ordered LiTa0.5Nb0.5O3 in C2, uniaxial strain ε = +1% along [010] by GGA-PBEsol -> CBM effective mass 1.84 m0
Co3Al5 in Pm by GGA-PBEsol -> smallest first-neighbour distance of aluminum 2.361 Å, distance from Al to its farthest first-shell neighbor 2.879 Å
Zr2CN in Fd-3m by LAK (remark: doubtful: it includes the strain energy of another functional's geometry) -> total energy with respect to the R-3m-ordered phase 0.220 meV per atom
K3HI2 in P4/mmm by HSE06@PBE -> calculated band gap 4.51 eV
ordered Si0.5Sn0.5 in C2/m by GFN1-xTB (tight binding) -> atomic volume 26.9 Å^3/atom
NaBaCePO6 in F-43m, in the NaBaCeSbO6 lattice by GGA-PBEsol -> calculated smallest valence-to-conduction band gap at the same k-point 0.775 eV
ordered Sc0.625In0.25Ga0.125N in Cm, uniaxial strain ε = -0.75% along [100] by GGA-PBEsol -> distance from N to its farthest first-shell neighbor 2.335 Å, mean transverse normal strain 0.157 %
Ti2NbVO8 in Pmmm, +1% (100) biaxial strain by SevenNet-0 (machine-learned potential) -> strain-induced change in total energy 1.833 meV per atom, ⟨σ∥⟩ (tension positive) 2.657 GPa
CsBiO2 in R-3m by MACE-MPA-0 (machine-learned potential) -> Voigt–Reuss–Hill shear modulus 30.96 GPa, Young's modulus (Voigt–Reuss–Hill average) 79.20 GPa, single-crystal elastic constant C11 118.1 GPa, single-crystal elastic constant C12 41.53 GPa, single-crystal elastic constant C13 31.61 GPa, single-crystal elastic constant C33 96.93 GPa
AgBiO2 in P63/mmc by GGA-PBEsol -> atomic volume 18.1 Å^3/atom
ZrGe2SiO8 in C2/m by GGA-PBEsol -> formation energy -2.39 eV/atom
Si11C in Pm, +0.5% (001) biaxial strain by r²SCAN -> length of lattice vector a 6.487 Å, unit-cell parameter b 3.739 Å, lattice parameter c 9.114 Å, theoretical density 2.411 g/cm^3, mean nearest-neighbour distance 2.206 Å, smallest first-neighbour distance of silicon 1.941 Å
SrPbRu2O6 in I-42m, +1% (110) biaxial strain by GGA-PBEsol -> atomic volume 12.1 Å^3/atom
LiCoOS in R3m, under an applied pressure of 8 GPa by GGA-PBEsol -> length of lattice vector a 3.014 Å, lattice parameter c 15.48 Å, theoretical density 4.661 g/cm^3, mean nearest-neighbour distance 2.007 Å, mean Co-site bond distance (CN = 6) 2.080 Å
PdNiSi2 in Pmn21 by r²SCAN -> average DOS within approximately ±0.2 eV of the Fermi level 0.286 states/eV per atom
InGaAlP3 in P3m1 by revTPSS -> atomic volume 22.2 Å^3/atom